{"formula": "SrAl2O(BO3)2", "sg": "R-3c", "xc": "DFT (r2SCAN)", "calculated least direct gap [eV]": 5.31}
{"formula": "AgIn(SeO4)2", "sg": "C2/m", "case": "p-type carriers", "xc": "HSE06+SOC", "remark": "The holes are so heavy that they may hop rather than move in bands, which the calculation assumes", "Seebeck coefficient at 300 K (doping 1e+18 per cm³) [μV/K]": 753, "Seebeck coefficient at 300 K (doping 1e+19 per cm³) [μV/K]": 555, "Seebeck coefficient at 300 K (doping 1e+20 per cm³) [μV/K]": 356, "Seebeck coefficient at 300 K (doping 1e+21 per cm³) [μV/K]": 155}